Calculated properties

tetragonal Ta$_{5}$Si$_{3}$ / r2SCAN, from the Fermi surface / direction-averaged plasma frequency: 3.95 eV
ordered TiIn$_{0.8}$Al$_{0.2}$ [P4/mmm] / PBEsol, from the Fermi surface / direction-averaged plasma frequency: 3.80 eV
TaTiTe$_{4}$ [P$\bar{3}$m1] / r2SCAN+rVV10, from the Fermi surface / direction-averaged plasma frequency: 3.30 eV